{"compound": "AlMoMn", "space_group": "P4/nmm", "method": "GGA-PBEsol", "lowest zone-centre optic mode frequency (negative when imaginary) [cm⁻¹]": 131.3}
{"compound": "Co₃CaB₂", "space_group": "P6/mmm", "method": "MS-PBEl", "electronic DOS in a window of about ±0.2 eV centered on the Fermi energy [states/eV per atom]": 0.264}